compound  symmetry  functional  remark  result
Y5Ru3  I4/mcm  DFT (r2SCAN)  -  imaginary part of the dielectric constant due to interband transitions at 3 eV 17; imaginary part of the dielectric constant due to interband transitions at 5 eV 5.1
CaNiGeH  P4/nmm  DFT (r2SCAN)  metallic, and in good metals electrons carry most of the heat  electronic thermal conductivity from the Wiedemann–Franz law at 300 K 28 W m-1 K-1; Pugh's ductility index (B/G) 1.62; longitudinal speed of sound 4.77 km/s; speed of sound (transverse waves) 2.77 km/s; average sound velocity 3.08 km/s; ΘD 369 K; minimum lattice thermal conductivity κ_min 0.93 W m-1 K-1